Calculated properties

Task: estimate the HSE result for a Si dangling bond with two C back-bonds and one N back-bond near the nitridated SiO2/4H-SiC(11-20) interface (0.6 Å into the 4H-SiC from interface 1, total charge 0, reaction: Si• + HCl → Si-Cl + H) (remark: one path at one site in one model; the products have a lower arrangement; not checked against measurements).
Answer: final-state energy relative to the isolated neutral dangling bond and gas-phase HCl 0.61 eV

Q: What does RPBE give for a dangling bond of N3≡Ga• type near the SiO2 interface with both polar faces of Al0.25Ga0.75N (0.6 Å into the Al0.25Ga0.75N from interface 1, the metal face, (0001), of Al0.25Ga0.75N against SiO2, total charge 0, reaction: Ga• + HCl → Ga-Cl + H) (remark: one path at one site in one model; the released atom ends up bonded, not free; an end point may not be fully relaxed; may include a change elsewhere in the stack; not checked against measurements)?
A: The final-state energy relative to the isolated neutral dangling bond and gas-phase HCl is 0.94 eV and the reaction energy at infinite separation of reactants and products is 1.55 eV.